When tetragonal zinc aluminum telluride (ZnAl2Te4) [I-4, no. 82] is calculated with r²SCAN, the magnetic moment is 0.00 μB per atom.
When scheelite-type LiDyF4 is calculated with HSE06 (remark: 4f levels left out), the computed band gap Eg is 10.37 eV.